With harmonic transition-state theory on RPBE//rev-vdW-DF2, we obtain for scission of surface-bound Mo(C2H5)Cl3 into surface-bound MoCl3 and C2H5 on Mo(110) (remark: only an estimate, as no saddle converged) a log10 of the backward rate constant in s⁻¹ (300 °C, per site at unit coverages) of 11.8.
With harmonic transition-state theory on optB88-vdW//rev-vdW-DF2, we obtain for cleavage of bromine from surface-bound SiHBr, with SiH and Br both staying adsorbed, on tetragonal MoSi2(112) terminated by silicon (remark: the same calculation in rev-vdW-DF2 missed its lab check on barriers; the surface itself rearranges) a log10 of the backward rate constant in s⁻¹ (300 °C, per site at unit coverages) of 8.4.
With harmonic transition-state theory on r²SCAN+rVV10//rev-vdW-DF2, we obtain for the reaction hfac* + HI* → Hhfac* + I* on Ru(0001) (Hhfac: hexafluoroacetylacetone (enol), hfac: hexafluoroacetylacetonate) (remark: the same calculation in rev-vdW-DF2 missed its lab check on barriers) a log10 of the backward rate constant in s⁻¹ (300 °C, per site at unit coverages) of -2.9.
With harmonic transition-state theory on RPBE//rev-vdW-DF2, we obtain for SiF3N(CH3)2* → SiF2N(CH3)2* + F* on C49 TiSi2(021) (Si-terminated, a < c < b setting) (remark: DFT didn't follow the whole path) a log10 of the backward rate constant in s⁻¹ (300 °C, per site at unit coverages) of 6.8 and a log10 of the reaction probability per collision from the gas (300 °C) of -16.0.